First-principles data

crystal & space group & system & method & result \\
\hline
SnSi3C2Ge2 & Pmm2 & - & PBEsol & a-axis length 3.161 Å; unit-cell edge length b 3.800 Å; lattice parameter c 10.84 Å \\
Sb4Se3Te3 & Pm & - & PBE+D3(BJ) & a-axis length 7.192 Å; unit-cell edge length b 4.149 Å; lattice parameter c 9.984 Å; calculated density 6.350 g/cm^3; mean NN distance 2.881 Å; conventional unit cell angle β 103.7 degrees \\
BiI & P$\bar{1}$ & - & PBE+D3(BJ) & a-axis length 4.387 Å; unit-cell edge length b 7.493 Å; lattice parameter c 19.91 Å \\
MgGa$_2$GeN$_4$ & I$\bar{4}$ & - & PBEsol & a-axis length 4.504 Å; lattice parameter c 9.098 Å \\
SnPtS$_4$ & P$\bar{3}$m1 & As-for-S substitution (AsS) (next to 3 Pt), on 1 of 16 sublattice sites & r2SCAN+D3(BJ) & a-axis length 3.628 Å; lattice parameter c 10.84 Å; average of the 3 shortest interatomic distances from the doping site 2.455 Å; change in average atomic volume -1.069 % \\
ordered TaAs$_{0.5}$P$_{0.5}$ & Imm2 & Nb-for-Ta substitution (NbTa) (next to 2 As and 4 P), doped with 5.56% niobium & PBEsol & a-axis length 3.352 Å; unit-cell edge length b 3.391 Å; lattice parameter c 11.45 Å; average of the 6 shortest interatomic distances from the doping site 2.562 Å; change in average atomic volume 0.021 % \\
Ba$_2$MnMoO$_6$ & I4/mmm & - & PBE & a-axis length 5.831 Å; lattice parameter c 8.247 Å \\
Sc$_2$Ta$_2$GaAs & F222 & - & PBE & a-axis length 5.281 Å; unit-cell edge length b 8.914 Å; lattice parameter c 9.313 Å; calculated density 9.036 g/cm^3; mean NN distance 2.730 Å; smallest interatomic separation 2.641 Å \\